[hybrid DFT (HSE06)] sapphire (aluminum oxide), Agᵢ diffusion, path: the lowest for long-range travel, charge +2 (remark: not checked against measurements): activation energy for migration = 2.09 eV
[DFT (r2SCAN)] 4H-silicon carbide [P6₃mc], carbon on the silicon site paired with a substitutional oxygen impurity at the carbon site, lowest-energy configuration for each charge state (remark: not checked against measurements): algebraically smallest eigenvalue of P_ij, the elastic dipole tensor, in the 0 charge state (positive if the crystal expands) = -19.6 eV, intermediate eigenvalue of the elastic dipole tensor in charge state 0 (positive for lattice expansion) = -18.2 eV, maximum eigenvalue of the elastic dipole tensor P_ij for q = 0 (positive = expansive) = 5.6 eV
[DD-PBE0 on HSE06 geometries] wurtzite ZnO [P63mc], N on O's site next to N on O's site, charge +1, spin 1/2, about C1 symmetry, nucleus: O with 4 Zn at 1.92 to 1.98 Å, 3.82 Å from the atom with the most spin (remark: this charge is never the stable one; the sign means little, as η is near 1): oxygen-17 quadrupole coupling constant (QCC) = 0.92 MHz
[LAK on r2SCAN geometries] InGaZnO₄ (amorphous), O atom (neighbours Ga at 1.89 Å (which has 4 O), In at 2.07 Å (5 O), In at 2.14 Å (4 O); 2.32 Å from the defect) at an O vacancy (charge +1; the missing O was bonded to 3 In and 1 Zn; nearest metals Zn at 1.8 Å, In at 2.0 Å, In at 2.3 Å, In at 2.5 Å and Ga at 3.6 Å) (remark: a learned potential made the glass; this form is never the stable one in HSE06): l = 0 component of the spin population in the atom's PAW augmentation sphere = 0.008 electrons, α minus β p-electron population in the atom's PAW sphere = 0.072 electrons
[r2SCAN+rVV10] α-cristobalite SiO₂(101) with a surface NH₂ density of 4.9 nm⁻², surface O atom (bonded to 2 Si; 1.9 Å below the surface's top heavy atom; one of 20 alike) (remark: one of several forms of this termination; the surface is metastable, as it has a lower form): bonded O–Si distance = 1.62 Å
[RPBE//rev-vdW-DF2] SiH₃Br on the Si-terminated (110) surface of Mo₅Si₃ (remark: the same calculation in rev-vdW-DF2 missed its lab check): adsorption energy, with more negative values meaning stronger binding = -0.55 eV, formation energy taking SiH₄(g), HBr(g) and H₂(g) as reference states = -1.23 eV
[transition-state theory on optB88-vdW//r2SCAN+rVV10] a-HfO₂ slab with 6.7 surface OH per nm², bis(cyclopentadienyl)dimethylhafnium adsorbed on a full inhibitor layer of butanethiol (bound by BuSH + OH* → C4H9S* + H2O; 3.3 per nm²), less one molecule per cell,, 1.19 nm² surface unit cell, gas-phase pressure of 10 Pa (remark: not checked against measurements; one patch of a glass that a learned potential made; with estimated vibrations): common logarithm of the fraction of sites occupied by the intact molecule at equilibrium at 250 °C, disregarding reactions = -4.8
[PBEsol ΔSCF on r2SCAN+rVV10 geometries] GaAs(110) (clean surface), C atom (in C2H6N; bonded to 3 H and N; one of 2 alike) of the adsorbed product of the step Hf(NMe2)4 → Hf(NMe2)3* + NMe2*, adsorbate coverage of 0.74 per nm² (remark: not checked against measurements; the product may have lower forms): C 1s BE shift from C attached to 3 H and one N in TDMAHf vapor = -0.95 eV
[B2GP-PLYP-D3(BJ)//ωB97X-D3(BJ)] the gas-phase ion-pair formation e⁻ + Se(OMe) → Se⁻ + OCH3⁺ (rearranged) + e⁻ (remark: not checked against measurements): reaction threshold energy from thermochemistry at 0 K = 7.61 eV
[ωB97X-D3(BJ)] gaseous Al(SH)3⁻, doublet, anion of: tris(sulfanyl)aluminium: net Hirshfeld charge on the Al atom = 0.03 e, q_Hirshfeld per SH ligand = -0.34 e, Hirshfeld spin on Al = 0.72, Hirshfeld spin population on each sulfanyl ligand = 0.09
[DFT (r2SCAN)] polar orthorhombic (Pca21) Hf0.5Zr0.5O2 with Al on 6.25% of the cation sites and Ta on 6.25% of the cation sites, stress-free, one quasi-random Hf14Zr14Al2Ta2O64 cell, uniform polarization reversal through the tetragonal structure (remark: the same calculation in r2SCAN+rVV10 missed its lab check; the tetragonal structure is distorted; real films switch at far lower fields): theoretical intrinsic coercivity from the steepest slope of the polarization-reversal path, forward = 9.2 MV/cm, intrinsic coercive field from the maximum slope of the switching path, backward = 10.2 MV/cm
[r2SCAN on HSE06 geometries] zinc-blende SiGe [F-43m], vacancy of Ge next to a vacancy of Si, an ordered alloy, charge +1, spin 1/2, about Cs symmetry, nucleus: Si with 3 Ge at 2.39 to 2.40 Å, with the most spin (remark: the isotropic part lacks core polarization): isotropic hyperfine interaction with the ²⁹Si nucleus = -290 MHz, anisotropic ²⁹Si hyperfine constant b (A∥ = a + 2b) = -43.8 MHz
[r2SCAN molecular dynamics] adsorbate-free Pt(111), one impact of a neutral 6.8 eV Xe atom, incidence angle 30° from the surface normal, impact parameters 1.38 and 1.86 Å to two top-layer Pt atoms, slab at 0 K, depth measured from the topmost host atom, positive inward (remark: one trajectory, not a mean): kinetic energy of the projectile at t = 1.3 fs = 6.86 eV, kinetic energy of the projectile at t = 24 fs = 6.91 eV, kinetic energy of the projectile at t = 44.4 fs = 6.89 eV, kinetic energy of the projectile at t = 65 fs = 6.48 eV, kinetic energy of the projectile at t = 87.6 fs = 3.72 eV, kinetic energy of the projectile at t = 93.2 fs = 2.96 eV
[r2SCAN+rVV10] polar Pca2₁ phase of ZrO₂ with 3.12 cat.% Ni and compensating vacancies on 1.56% of O sites, σ = 0, single SQS configuration, Zr₃₁NiO₆₃: mean static k value at fixed strain = 24.5, static dielectric constant for E ∥ a (long axis), clamped cell = 21.0, κ along b (static, fixed strain) = 26.0, ε_c at fixed strain (static, polar axis) = 26.6
[PBE0-D3(BJ)//ωB97X-D3(BJ)] gaseous HfF4(NHMe2), name: (dimethylamine)tetrafluorohafnium (remark: not checked against measurements): vertical ionization energy = 11.07 eV, IE_ad (cation made up of loosely associated fragments) = 8.77 eV
[DD-PBE0] O interstitial in amorphous In-Ga-Zn-O (In:Ga:Zn = 3:1:1), site hosting a peroxide anion at net defect charge 0, cation–O distances 1.97 Å (Ga) and 2.19 Å (In) for one atom, 2.01 Å (Zn) and 2.20 Å (In) for the other (remark: a learned potential made the glass; not checked against measurements, and a related check on crystals missed; one site in one model): trap depth E_c − E_t (0/2-) = 0.71 eV, trap level E_t − E_v (0/2-) = 2.08 eV
[r2SCAN+rVV10] isolated N₂ molecule on unsupported graphene with a V_6 pore (one hexagon removed) terminated by 6 H atoms, one per edge atom, TS geometry for crossing the membrane: highest harmonic wavenumber of the guest with the sheet frozen = 2426 cm⁻¹, wavenumber of the guest's 2nd highest vibration in the harmonic approximation (sheet immobilised) = 288 cm⁻¹, guest harmonic frequency ω (mode 3 in descending order, sheet held stationary) = 258 cm⁻¹, ω_harm of the guest (frozen membrane, 4th highest mode) = 172 cm⁻¹, ω_harm of the guest (frozen membrane, 5th highest mode) = 161 cm⁻¹, imaginary frequency along the path in the rigid-sheet approximation = 129 cm⁻¹
[r2SCAN+rVV10] HfBr₄ on Si(100)-(2×1) with each dimer atom capped by a single H, molecular adsorption, coverage 0.85 nm⁻² (remark: not checked against measurements): E_ad (negative values indicate attraction to the surface) = -0.46 eV
[CCSD(T)//ωB97X-D3(BJ)] gas-phase DEA channel SnF(OH)₂ + e⁻ → SnF(OH)⁻ + OH (remark: not checked against measurements): reaction threshold energy from thermochemistry at 0 K = 0.90 eV
[HSE06 on r2SCAN geometries] amorphous oxide with a metal composition of In:Ga:Zn = 10:1:1, In atom (neighbours O at 2.09, 2.11 and 2.27 Å; nearest metal In at 3.20 Å; 2.19 Å from the defect) with the most spin in its sphere at an O vacancy (charge +1; the missing O was bonded to 3 In and 1 Zn; nearest metals In at 2.2 Å, In at 2.2 Å, Zn at 2.7 Å, In at 2.8 Å and Zn at 3.7 Å) (remark: not checked against measurements; a learned potential made the glass; this method's Ga and In couplings were 30 to 70% too small in two measured radicals; the isotropic part lacks core polarization; this form is never the stable one in HSE06): a_iso(¹¹⁵In) = 4819 MHz, principal ¹¹⁵In hyperfine coupling constant of least magnitude = 4726 MHz, middle eigenvalue of the In-115 hyperfine matrix (ordered by magnitude) = 4730 MHz, ¹¹⁵In A-tensor principal value (largest by absolute value) = 5002 MHz
[LAK + Landauer transport] Ta on the Al site at the Σ3 (112)[1-10] symmetric tilt grain boundary of CsCl-type RuAl, boundary loaded with 1.15 solute atoms per nm² (remark: the same calculation in r2SCAN missed its lab check on pure metals' clean boundaries; may not be converged): ΔRA relative to the clean boundary = 0.027 fΩ m², resistance–area product (RA) = 0.724 fΩ m², mean electron reflection probability = 49.7 %, conductance per area from the Landauer formula = 0.6863 ×10¹⁵ S/m²
[LAK on r2SCAN geometries] amorphous oxide with a metal composition of In:Ga:Zn = 1:1:2, H atom (neighbours Ga at 1.67 Å (which has 3 O), Zn at 1.71 Å (3 O); nearest O at 2.75 and 2.78 Å) at an O vacancy holding one H (charge -1; as H on metal; the missing O was bonded to 1 Ga and 2 Zn; nearest metals Ga at 1.8 Å, Zn at 2.0 Å, Zn at 2.6 Å, Zn at 3.2 Å and Zn at 3.7 Å) (remark: such values missed their lab check, which had only other elements; a learned potential made the glass; it may ionize in a larger cell; metals trap two of the electrons, and in HSE06 such forms are almost never as stable as charge +1; includes a lasting rearrangement of the glass): ²H C_Q = 0.077 MHz, η (EFG) = 0.26
[LC-ωPBE-D3(BJ)/SMD//B3LYP-D4] aqueous cleavage of the Si-H bond of Si(OSiH3)3-H (a cluster model of silicon's native oxide) by HF2⁻ with NH4⁺, associative route in 1 M pre-associated etchant with 3 extra explicit solvent waters (remark: this method missed its lab check): Gibbs energy of activation at 25 °C taken as the largest increase from the reactants or any preceding minimum = 81.2 kJ mol⁻¹, log10 of the reaction rate per bond in 1/s from the Eyring equation at 25 °C with the preassociated etchant complex at 1 M = -1.4
[LAK on r2SCAN geometries] amorphous oxide with a metal composition of In:Ga:Zn = 3:2:1, O atom (bonded to 2 In and 1 Ga at 1.83 to 2.11 Å), pristine, quenched model 2 (remark: such values missed their lab check; a learned potential made the glass): ¹⁷O quadrupole coupling C_Q (eQV_zz/h) = 4.93 MHz